Calculated properties

| Compound | System | Functional | Remark | Net Rh growth per cycle (300 °C) [atoms/nm²] | Net Rh growth per cycle (400 °C) [atoms/nm²] |
|---|---|---|---|---|---|
| two-step thermal ALD of Rh on Rh(111), with a (cyclopentadienyl)dicarbonylrhodium dose followed by an O$_3$ dose | doses: 10 Pa for 2 s then 100 Pa for 10 s, with 5 s purges | a mean-field microkinetic model on RPBE//rev-vdW-DF2 (worse than guessing on published processes) | this model missed its lab check; the model has no sink for the precursor's carbon, so any that stays limits growth; self-limited growth | 3.9 | 4.2 |